DFT results

When the gas-phase reaction Mo(cyclo[CH2CHCHCHCHCHCH])(CO)2 + Si(OH)2(OSiH3)2 → MoH(cyclo[CH2CHCHCHCHCHCH])(OSi(OH)(OSiH3)2)(CO)2 (second reactant: a molecular model of a geminal silanol; surface modeled: silica) is calculated with transition-state theory with Eckart tunneling on PW6B95-D3(BJ)//ωB97X-D3(BJ) (remark: not checked against measurements; overstated, as the saddle lies below the reactants), the log₁₀ of the rate coefficient in cm³ molecule⁻¹ s⁻¹ at 100 °C in the high-pressure limit is -16.5, the log₁₀ of the rate coefficient in cm³ molecule⁻¹ s⁻¹ at 200 °C in the high-pressure limit is -16.6, the log₁₀ of the rate coefficient in cm³ molecule⁻¹ s⁻¹ at 300 °C in the high-pressure limit is -16.7 and the log₁₀ of the rate coefficient in cm³ molecule⁻¹ s⁻¹ at 400 °C in the high-pressure limit is -16.7.

When a Zn atom (bonded to 4 O; 3.52 Å from the defect) at interstitial H (charge -1; as a hydroxyl; nearest metals Zn at 2.1 Å, Zn at 2.3 Å, Ga at 2.3 Å, In at 2.7 Å and In at 3.0 Å) in amorphous In-Ga-Zn oxide (In:Ga:Zn = 2:1:1) is calculated with HSE06 on r2SCAN geometries (remark: such values missed their lab check; a learned potential made the glass; it may ionize in a larger cell; metals trap two of the electrons, and in HSE06 such forms are almost never as stable as charge +1; the sign means little, as η is near 1), the ⁶⁷Zn quadrupolar coupling constant C_Q is -25.6 MHz.

When the etch step (*Ge)2GeBr2 → the surface without it + GeBr2(g) (GeBr2 leaving; once the site has reacted with 1 Br2) on Br-terminated Ge(100)-(2×1) (one Br per dimer atom) (1.28 nm² cell) is calculated with rev-vdW-DF2//r2SCAN+rVV10 (remark: r2SCAN+rVV10 missed its lab check on desorption; includes the strain of a crowded layer), the ΔE_rxn (to separated products) is 0.07 eV.

When Sc on C's site in C [Fd-3m] (charge -1, no free-carrier scattering) is calculated with HSE06 (partly with r2SCAN force constants) + T-matrix and Boltzmann transport (remark: the same calculation in r2SCAN missed its lab check on dopants that give free carriers; may not be converged in the phonon mesh; from a small supercell, whose images affect the defect strongly), the κph (T = 300 K, n_def = 1 × 10¹⁷ cm⁻³) is 2580 W m-1 K-1, the κ_lat(300 K) at a defect concentration of 1×10¹⁸ cm⁻³ is 2410 W m-1 K-1, the lattice thermal conductivity (LTC) with 1 × 10^19 defects/cm^3 at T = 300 K is 1590 W m-1 K-1 and the lattice thermal conductivity κL (300 K, 1e20 defects/cm³) is 497 W m-1 K-1.

When HfO2:Sc (12.5 cat%) in the monoclinic P21/c phase with compensating V_O on 3.12% of sites (clamped to the polar phase's (111) plane at +2% biaxial strain, in its own lowest orientation, one quasi-random Hf28Sc4O62 cell) is calculated with r2SCAN+rVV10, the mean Born charge of scandium is 3.87 e, the mean Born charge of hafnium is 5.10 e and the mean Born charge of oxygen is -2.55 e.

We ran RPBE on r2SCAN geometries on the intrinsic stacking fault on (111) in Ag [Fm-3m] and found that its fault energy per unit area is 12.7 mJ/m².

We ran transition-state theory on RPBE-D3(0) on r2SCAN+rVV10 geometries on a single helium atom on a perfect, unsupported monolayer of hexagonal BN (remark: not checked against measurements; rough, by a factor of ten or more; no tunnelling) and found that its log10(k/s⁻¹) for crossing the permeation barrier, per pore, from the gas at 1 bar and 25 °C is -150.8 and its log10(k/s⁻¹) for crossing the permeation barrier, per pore, from the gas at 1 bar and 400 °C is -63.2.

When VRh3 [Pm-3m] (r2SCAN structure) is calculated with r2SCAN + SOC + Boltzmann transport with a constant mean free path (remark: the same calculation in r2SCAN missed its lab check), the ordinary RH (295 K, B → 0) is 0.692 ×10⁻¹⁰ m³/C.

When a full inhibitor layer of aniline (bound by aniline + OH* → C6H6N* + H2O) on wurtzite CoO(0001) with 5.7 bridging OH per nm² (a model of native cobalt oxide) (1.40 nm² cell, 3.6 molecules per nm²) is calculated with rev-vdW-DF2//r2SCAN+rVV10 (remark: r2SCAN+rVV10 missed its lab check on layers' densities and losses; the layer with a gap isn't in its best packing; this method nearly closes the oxide's gap), the reaction energy for re-adsorption of the most weakly bound molecule is -0.18 eV.

We ran r2SCAN+rVV10 on the reaction GeH4(g) → GeH3* + H* (dissociative adsorption) at two top atoms that surface each other across a trough (bare Si and bare Si) on Si(110) surface with all other surface sites capped by H (1.25 nm² cell) (remark: the saddle may be that of another motion) and found that its ZPE shift of the forward reaction barrier, from the adsorbed state is -0.02 eV and its zero-point vibrational contribution to the energy of the activated complex, relative to the separated reactants is 0.01 eV.

We ran LAK on r2SCAN geometries on an In atom (bonded to 5 O; 3.28 Å from the defect) at interstitial H (charge -1; as H on metal; nearest metals Zn at 1.7 Å, Zn at 1.8 Å, Zn at 1.9 Å, In at 3.3 Å and In at 3.3 Å) in amorphous InGaZnO_x (In/Ga/Zn molar ratio 5/1/3) (remark: such values missed their lab check, which had only other elements; a learned potential made the glass; usually not the lowest form at this charge) and found that its C_Q (e²qQ/h) of ¹¹⁵In is -271 MHz.

When a C atom (bonded to 2 H and 2 C; one of 2 alike) of intact adsorbed trimethyl(pyrrolidino)silane on amorphous Al2O3 bearing 7.2 OH groups per square nanometer (coverage 0.90 per nm²) is calculated with HSE06 ΔSCF on r2SCAN+rVV10 geometries (remark: its lab check passed, but had no case like this; one small patch, and a learned potential made the glass; the surface is metastable, as it has a lower form; a bond of the surface opens), the C 1s XPS binding energy referred to the vacuum level of the surface before adsorption and calibrated to a single measured peak is 290.66 eV.

We ran rev-vdW-DF2 on Rh(cyclo[CCHCHCHCH])(cod)* → Rh(cod)* + cyclo[CCHCHCHCH]* on Rh(211) (cod: 1,5-cyclooctadiene) (remark: this method puts whole depositions too far uphill) and found that its ΔE_rxn (species adsorbed separately) is -0.37 eV.

We ran r2SCAN+rVV10//rev-vdW-DF2 on the reaction HCl* → Cl* + H* on Si-terminated tetragonal MoSi2(112) precovered with 3.2 Cl per nm² (1.24 nm² cell) (remark: the same calculation in rev-vdW-DF2 missed its lab check on clean surfaces' barriers; any barrier to entering the layer is left out) and found that its transition-state level on the energy profile, with the gas-phase reactant as zero is 0.00 eV.

We ran RPBE on r2SCAN+rVV10 geometries on a wurtzite Al0.67Sc0.33N(0001) film sandwiched between two Al(111) electrodes under short-circuit boundary conditions (8 cation planes thick, ordered alloy with zigzag chains of the rarer cation, fcc Al strained to fit the film, abrupt single-domain model, with 2/3 N added for each outermost cation at its top interface, polarized toward the top interface) (remark: the same calculation in HSE06 missed its lab check; an electrode reconstructed) and found that its φBn at the interface where P points from the electrode into the film is 0.83 eV, its Schottky barrier for electrons ΦBn (P toward the contact) is 0.85 eV, its p-type Schottky barrier with polarisation pointing away from the interface is 2.19 eV and its hole barrier Φh at the interface with positive bound polarization charge is 2.17 eV.

We ran B2GP-PLYP-D3(BJ)//ωB97X-D3(BJ) on the dissociative attachment process e + OsI4 → I + OsI3⁻ in the gas phase (remark: not checked against measurements) and found that its reaction threshold energy from thermochemistry at 0 K is -0.36 eV.

We ran r2SCAN on r2SCAN+rVV10 geometries on intact adsorbed acetic acid on amorphous HfO2 bearing 6.7 OH groups per square nanometer (coverage 0.84 per nm²) (remark: one small patch, and a learned potential made the glass) and found that its adsorbate-induced VL shift vs. the surface before adsorption is -0.19 eV.

When an ordered monolayer of the thiol C4H10S (R-SH → RS* + ½ H2, R = butyl) on bare Ni(111) substrate is calculated with optB88-vdW on rev-vdW-DF2 geometries (remark: not checked against measurements; a small difference, which magnifies errors), the incremental reaction energy per added molecule (3.85 → 4.81 nm⁻², negative if exothermic) is -2.2 eV and the incremental reaction energy per added molecule (4.81 → 5.50 nm⁻², negative if exothermic) is -1.8 eV.

We ran rev-vdW-DF2 on gaseous GaC9H19O2, the monomer of Ga2(C5H9O2)2(Et)4 (C5H9O2 has SMILES [O-]CC1CCCO1) (from the crystal with space group P21/c, 4 formula units per primitive cell, hypothetical packing copied from the Al analogue) and found that its dipole moment magnitude is 4.43 D.

We ran DFT (r2SCAN) on an O atom (bonded to 2 Ga and 1 Zn; 2.71 Å from the defect) at an O vacancy holding two H (charge +2; as one H on metal and a hydroxyl; the missing O was bonded to 2 Ga and 1 Zn; nearest metals Ga at 1.7 Å, Ga at 1.9 Å, In at 4.0 Å, Ga at 4.0 Å and Zn at 4.2 Å) in low-density amorphous InGaZnO4 (5.24 g/cm³) (remark: such values missed their lab check; a learned potential made the glass) and found that its ¹⁷O quadrupolar coupling constant C_Q is 4.64 MHz and its asymmetry parameter η of the electric field gradient tensor is 0.80.

When bis(ethylcyclopentadienyl)ruthenium adsorbed on a full inhibitor layer of butyl(dimethylamino)dimethylsilane (bound by SiMe2(nBu)(NMe2) + H* → SiC6H15* + C2H7N; 0.7 per nm²) on methylated amorphous SiO2 as a model for SiOCH, with 2.8 Si–CH3 nm⁻² and 1.4 OH nm⁻² (1.45 nm² cell) is calculated with transition-state theory on HSE06-D3(BJ)//r2SCAN+rVV10 (remark: not checked against measurements; one patch of a glass that a learned potential made; the slab may have a lower form; with estimated vibrations), the Arrhenius desorption activation energy of the intact molecule at 250 °C is 0.67 eV, the log10(k_des/s⁻¹) for molecular desorption at 150 °C is 10.3, the log10(k_des/s⁻¹) for molecular desorption at 250 °C is 11.8 and the log10(k_des/s⁻¹) for molecular desorption at 350 °C is 12.8.

We ran optB88-vdW//rev-vdW-DF2 on the reaction Cu(dmap)2* → Cu(CH3N(CH3)CH2CH(CH2)O)(dmap)* + H* on Al-terminated θ-CuAl2(001) precovered with 21.9 Cu per nm² (1.83 nm² cell, dmap: 1-dimethylamino-2-propoxide) (remark: the same calculation in rev-vdW-DF2 missed its lab check on clean surfaces' barriers; the layer has a lower arrangement that the search missed; the barrier may be far too high, as the path may not begin at the reactant's lowest pose; the surface itself rearranges; the layer rearranges into a lower form than its reference; the layer is metastable; it binds differently on the clean surface) and found that its transition-state energy relative to that on the clean surface, both referenced to the gas phase is 0.78 eV.

We ran rev-vdW-DF2 on adsorbed OBO on Mo(110) and found that its nearest surface Mo distance from adsorbate O is 2.19 Å, its nearest surface Mo distance from adsorbate B is 2.22 Å and its length of the longest O-B bond within the adsorbed species is 1.36 Å.

We ran r2SCAN+rVV10//rev-vdW-DF2 on the reaction Al(C2H5)2Cl* → Al(C2H5)2* + Cl* on Al/Ni-terminated NiAl(110) (remark: the same calculation in rev-vdW-DF2 missed its lab check; no saddle was found on the path) and found that its barrier along the proposed path, relative to the adsorbed reactant is 0.08 eV and its apparent barrier along the proposed path, referenced to the gas-phase reactant is -1.39 eV.

We ran r2SCAN+rVV10 on one HCl molecule in glassy phosphosilicate network of composition Si32P4O74 with 0.125 P atoms per Si (remark: not checked against measurements; the glass is a bond-switching model; for the intact gas, which may also react with the glass) and found that its solution energy E_sol at the lowest-energy site (gas-phase reference, negative = bound, median over 5 simulation cells) is -0.47 eV and its ZPE-corrected solution energy at the most stable site (relative to the free gas, negative if bound, median of 5 cells) is -0.42 eV.

When monoclinic P21/c ZrO2 co-doped with In (6.25%) and Nb (6.25%) on the cation sublattice (stress-free, one quasi-random Zr28In2Nb2O64 cell) is calculated with DFT (PBEsol) (remark: not checked against measurements), the total energy relative to the ferroelectric orthorhombic phase (Pca21) is -44.7 meV per formula unit.

When an N atom (bonded to 3 Si at 1.73 to 1.74 Å; 2.7 Å into the amorphous SiO2 from the interface) in a stack of nitrided SiO2 on Si0.75Ge0.25(110) strained to Si is calculated with HSE06 ΔSCF (remark: atoms' shifts narrowly missed their lab check; one small model of the interface), the N 1s line position on the binding-energy scale (Si0.75Ge0.25 VBM at zero, calibrated to one measured line) is 397.88 eV.

We ran ωB97M-V//ωB97X-D3(BJ) on the gas-phase dissociative electron attachment e⁻ + PHCl2 → PHCl + Cl⁻ (remark: not checked against measurements) and found that its reaction threshold energy from thermochemistry at 0 K is -0.20 eV.

We ran DFT (r2SCAN) on the O atom (of those within 4 Å) whose 1s level changes most at an O vacancy (charge +2) in amorphous InGaZnO_x (In/Ga/Zn molar ratio 5/1/6) (remark: such values missed their lab check; a learned potential made the glass; some sites aren't minima in HSE06; some sites include a lasting rearrangement of the glass) and found that its average absolute ¹⁷O quadrupole coupling constant C_Q for 16 sites is 3.55 MHz, its ¹⁷O C_Q magnitude (min of 16 sites) is 1.08 MHz, its ¹⁷O NMR quadrupolar coupling magnitude abs(C_Q), highest of 16 sites is 5.67 MHz and its spread (1 s.d.) in the absolute value of the nuclear quadrupole coupling constant C_Q of ¹⁷O among 16 sites is 1.41 MHz.

When the elementary step Co(CO)3(NO)* + * → Co(CO)2(NO)* + CO* on Si-terminated CoSi2(111) is calculated with harmonic transition-state theory on optB88-vdW//rev-vdW-DF2 (remark: the same calculation in rev-vdW-DF2 missed its lab check on barriers; the saddle is mainly another motion than the bond's breaking; a reactant or product has no intact minimum), the log10 of the forward rate constant in s⁻¹ at 200 °C is 5.6, the log10 of the forward rate constant in s⁻¹ at 300 °C is 6.7, the log10 of the forward rate constant in s⁻¹ at 400 °C is 7.5 and the reactive sticking coefficient at 300 °C (log10) is -5.9.

When Al (aluminum) [Fm-3m, #225] (under a constant hydrostatic pressure of 8 GPa, in tension along [111], other stresses relaxed, stress and strain counted from the hydrostatic state) is calculated with DFT (r2SCAN) (remark: past the first instability in r2SCAN), the true axial stress σt under 35% tensile strain is 19.5 GPa.

We ran LAK on r2SCAN geometries on an In atom (neighbours O at 2.11, 2.11, 2.13, 2.13 and 2.18 Å; nearest metal Zn at 3.00 Å; 3.53 Å from the defect) at interstitial H (charge 0; as H on metal; nearest metals Zn at 1.7 Å, Zn at 2.1 Å, Zn at 2.5 Å, Zn at 2.8 Å and Zn at 3.1 Å) in a-In-Zn-O (cation ratio In:Zn = 1:3) (remark: a learned potential made the glass; the structure isn't a minimum in HSE06; the isotropic part lacks core polarization; this form is never the stable one in HSE06) and found that its Fermi contact term for ¹¹⁵In is -27.2 MHz, its ¹¹⁵In A-tensor principal value (smallest by absolute value) is -26.3 MHz, its A_mid(¹¹⁵In) (hyperfine principal value of intermediate magnitude) is -27.0 MHz and its principal hyperfine parameter Aii of ¹¹⁵In (largest in magnitude) is -28.3 MHz.